initially bare amorphous InGaZnO4 surface with O replaced by 2 F (0.9 per nm²), recoil ejection of F from the surface, kick along the outward normal to the F atom, which has 1 F-In and 1 F-Ga bonds to the surface and is outermost, 1.16 nm² cell at 0 K by r2SCAN (remark: a learned potential made the glass) -> length of its F-In bond to the surface (before the kick) 2.12 Å, length of its F-Ga bond to the surface (before the kick) 1.94 Å, Bader charge of the kicked F (before the kick) -0.75 e, mean Bader charge of the Ga bonded to it (before the kick) 1.93 e, mean Bader charge of the In bonded to it (before the kick) 1.85 e